{"formula": "ordered Sn0.5Ge0.5Se0.5Te0.5", "sg": "No. 160", "case": "(11-20) facet, 4.2 Å film", "xc": "r2SCAN+rVV10", "electron affinity [eV]": 3.9}
{"formula": "ordered Cs2Hf0.5Zr0.5I0.5Br5.5", "sg": "No. 8", "xc": "r²SCAN", "hole mass (harmonic mean over directions) [m_e]": 1.099}
{"formula": "ZrTiO4", "sg": "Pmn21", "case": "(100) surface, 3.9 Å film", "xc": "GGA-PBEsol", "electron affinity [eV]": 3.4}
{"formula": "cesium fluorosilicate (Cs2SiF6)", "sg": "No. 225", "case": "Cu_i^{0} defect, 36-atom cell", "xc": "GGA-PBEsol", "net spin moment of the cell [μB]": 1, "largest spin moment on one atom [μB]": 0.322}
{"formula": "SnGeO4", "sg": "Pmn21", "case": "neutral O vacancy (next to 2 Ge and 1 Sn), 24-atom cell, from the pure elements", "xc": "GGA-PBE", "defect formation energy [eV]": 4.1}
{"formula": "PbCdSeTe", "sg": "No. 160", "xc": "PET-MAD-S 1.6 (machine-learned potential)", "volume [Å³/atom]": 29}
{"formula": "LuCu5", "sg": "No. 119", "case": "Y_Lu defect, under -2% of biaxial strain in the (001) plane, 1 in 4", "xc": "GGA-PBEsol", "lattice constant a [Å]": 4.776, "lattice constant c [Å]": 7.030, "mean distance from the doped site to its 16 nearest neighbours [Å]": 2.894, "change in volume per atom [%]": 0.512}
{"formula": "Co3InSnS2", "sg": "R-3m", "case": "neutral S-on-In antisite, 28-atom cell", "xc": "GGA-PBE", "remark": "doubtful: the moment doesn't fit the electron count, so bands are partly filled on this k-mesh", "net spin moment of the cell [μB]": 2.104, "largest spin moment on one atom [μB]": 0.188}
{"formula": "monoclinic hafnia", "sg": "No. 14", "case": "V_O^{0} defect (4-fold site), 24-atom cell, Hf-rich", "xc": "DFT-LDA", "defect formation energy [eV]": 1.1}
{"formula": "cadmium chloride (CdCl2)", "case": "V_Cd^{0} defect in a sheet, 36-atom cell, Cd-rich", "xc": "GGA-PBE", "defect formation energy [eV]": 5.8}
{"formula": "NbSi5C6", "sg": "No. 156", "case": "V_Si^{0} defect (site 5 of 5), 48-atom cell", "xc": "GGA-PBE", "mean outward shift of the defect site's first shell of neighbours [Å]": 0.188, "largest shift of a host atom [Å]": 0.216}
{"formula": "ordered BiSbS1.5Te1.25Se0.25", "sg": "No. 6", "xc": "HSE03", "computed band gap [eV]": 0.8}
{"formula": "RuCo3Si4", "sg": "No. 146", "case": "Bi_Si defect (next to 5 Co, 2 Ru and 6 Si), 25% Bi", "xc": "GGA-PBE", "density of states within about 0.4 eV of the Fermi level [states/eV per atom]": 0.567, "net spin moment of the cell [μB]": 0.000, "largest spin moment on one atom [μB]": 0.000}
{"formula": "O3-type sodium cobalt oxide", "xc": "r²SCAN", "remark": "doubtful: it includes the strain energy of another functional's geometry", "energy of formation [eV/atom]": -1.6}
{"formula": "Ti3AlN4", "sg": "P3m1", "case": "(11-20) surface, 8.0 Å film", "xc": "r²SCAN", "remark": "doubtful: the cell isn't fully relaxed", "computed band gap [eV]": 0.0}
{"formula": "SnGe2N4", "sg": "No. 11", "xc": "HSEsol", "remark": "doubtful: it includes the strain energy of another functional's geometry", "energy of mixing from Sn3N4 and Ge3N4 in the P63/m structure [meV/atom]": 34.38}